## Ni6TiSi4 [P-6m2]
r2SCAN meta-GGA results
E_form: -0.59 eV atom⁻¹

## rock salt ScSe, substitutional platinum impurity at the scandium site, 1 in 16
SOGGA11 results
mean density of states in a window of roughly ±0.4 eV centred on EF: 0.585 states/eV per atom

## GaZnFe4 [#12], (1 1 0) face, 14.0 Å film
BEEF-vdW results
remark: doubtful: it includes the strain energy of another functional's geometry
surface energy per unit area: 2.33 J m⁻²

## AlZr3C2 MAX phase, substitutional tin impurity at the zirconium site (6-fold site), 1 in 18
DFT (PBEsol) results
mean density of states in a window of roughly ±0.4 eV centred on EF: 0.318 states/eV per atom